Calculated properties

Crystal	System	Functional	Remark	Result
Ru segregant at the Ti-terminated Mo(110)/TiN(111) coincidence interface	0.98 nm² of interface per solute atom, surface cell ratio 14:13, relative rotation 0.8°, residual TiN strain 0.2% / -2.7%	DFT (PBEsol)	the same calculation in r2SCAN missed its lab check; an idealized interface, with no sites tried inside the TiN	Rice-Wang change in the work of separation per solute atom (negative if embrittling) (solute on the Mo fracture surface) 0.03 eV
a layer of atomic F on the Al/Ni-terminated NiAl(110) surface	10.0 F atoms/nm²	BEEF-vdW on rescaled rev-vdW-DF2 geometries	the same calculation in rev-vdW-DF2 missed its lab check on pure metals; metastable, as a structure with a displaced host atom lies lower	mean adsorption energy per F atom (F taken from gaseous HF minus ½ H2, negative if exothermic) -1.08 eV
aqueous cleavage of the Si-O bond of Si(OH)-O at a corner of the cage Si4O6, whose other corners bear H (a cluster model of SiO2) by OH⁻	microsolvated by 3 extra waters, 1 mol/L etchant, associative route, not the most favorable path found	PBE0-D3(BJ)/SMD//B3LYP-D4	this method missed its lab check	Gibbs energy barrier at 25 °C (largest rise from the reactants or any minimum reached first) 68.3 kJ/mol
gas-phase reaction TeHCl → Te + HCl	-	ωB97M-V//PBE0-D3(BJ)	not checked against measurements; spin-contaminated; the products need a change of spin	activation enthalpy at 298 K (one step) 163.1 kJ/mol; Gibbs energy of activation at 298 K and 1 bar (one step) 163 kJ/mol; Gibbs energy of activation at 500 K and 1 bar (one step) 163 kJ/mol; Gibbs energy of activation at 700 K and 1 bar (one step) 164 kJ/mol
the aqueous cleavage of the Si-O bond of Si(OH)3-OSiH3 (a cluster model of SiO2) by F⁻	6 further explicit waters, etchant at 1 mol/L, associative path	B3LYP-D4/C-PCM	this method missed its lab check	Gibbs energy rise at 25 °C (between the two points that set ωB97M-V's barrier) 66.2 kJ/mol
H_i in a-In-W-O (In:W = 14:1)	-1 charge state, H–In bond lengths 1.84 Å and 1.88 Å, shortest H···O distance 2.49 Å	r2SCAN meta-GGA	a learned potential made the glass; this method's wavenumbers just missed their lab check	highest harmonic wavenumber of H 1588 cm-1; Bader charge of H -0.42 e
amorphous MoO3 with 4.1 × 10¹⁴ OH/cm² (model of Mo native oxide)	MoO2Cl2 adsorbed on a full inhibitor layer of butanethiol (bound by BuSH + OH* → C4H9S* + H2O; 4.1 per nm²), less one molecule per cell,, lateral cell area: 1.46 nm²	rev-vdW-DF2//r2SCAN+rVV10	not checked against measurements; one patch of a glass that a learned potential made	molecular adsorption energy (negative if bound) -0.82 eV
gaseous AlHMe⁻	singlet, anion of: hydrido(methyl)aluminium	ωB97X-D3(BJ)	-	Hirshfeld charge on the Al atom -0.32 e; Hirshfeld charge on the lone H on the central Al -0.28 e; Hirshfeld charge on the methyl ligand -0.41 e